Computed values

At the r2SCAN level, RbLiNb2O6 (R3, No. 146) shows a calculated smallest valence-to-conduction band gap at the same k-point of 4.444 eV.
In the lab, HgTe (F-43m) shows a band gap of 0.0 eV (300 K). According to LDA, cinnabar HgTe has a calculated smallest valence-to-conduction band gap at the same k-point of 0.472 eV.
At the r2SCAN+D3(BJ) level, Hf2ZrTiS2Se6 (Cm) (-1.5% biaxial strain in the (100) plane) (remark: doubtful: the gap is so narrow that the bands may be crossed or inverted) shows a calculated smallest valence-to-conduction band gap at the same k-point of 0.073 eV.
Experimentally, SnO2 (P42/mnm) has a band gap of 3.5 eV (n-type electrode). According to HSE06@PBE, tetragonal rutile SnO2 (+1% biaxial strain in the (001) plane) has a calculated smallest valence-to-conduction band gap at the same k-point of 2.648 eV.
According to HSE06@PBE, Ge3SiO8 (R-3, No. 148) (-3% biaxial strain in the (10-10) plane) has a calculated smallest valence-to-conduction band gap at the same k-point of 4.050 eV.
At the HSEsol level, HfZr2GeO8 (Pmm2, No. 25) shows a calculated smallest valence-to-conduction band gap at the same k-point of 2.213 eV.
At the rev-vdW-DF2 level, Al2SeS (P-6m2, No. 187) shows a calculated smallest valence-to-conduction band gap at the same k-point of 2.215 eV.
According to WC, SnSi4 (Cm, No. 8) has a calculated smallest valence-to-conduction band gap at the same k-point of 0.443 eV.
According to PBE0@PBE, In3GaSe3S (P3m1, No. 156) (+1% biaxial strain in the (0001) plane) has a calculated smallest valence-to-conduction band gap at the same k-point of 1.492 eV.
At the HSE06@PBE level, HgSO4 (Pmn2_1, No. 31) shows a calculated smallest valence-to-conduction band gap at the same k-point of 3.583 eV.
According to HSE06@PBE, Al3AsSb2 (Imm2, No. 44) has a calculated smallest valence-to-conduction band gap at the same k-point of 1.693 eV.
At the PBEsol level, SnSi2O6 (C222) (on the lattice of GeSi2O6) shows a calculated smallest valence-to-conduction band gap at the same k-point of 3.377 eV.
According to PBEsol, YLuO3 (Pm-3m) has a calculated smallest valence-to-conduction band gap at the same k-point of 0.824 eV.
At the LDA level, Cd2ZnS3 (Imm2) shows a calculated smallest valence-to-conduction band gap at the same k-point of 1.098 eV.
At the PBE0@PBE level, SnSSe (C2/m, No. 12) shows a calculated smallest valence-to-conduction band gap at the same k-point of 2.347 eV.
In the lab, ZnS (zincblende, F-43m) at ambient pressure shows a band gap of 3.68 eV (300 K). According to PBEsol, zinc-blende ZnS (at 4 GPa) has a calculated smallest valence-to-conduction band gap at the same k-point of 2.542 eV.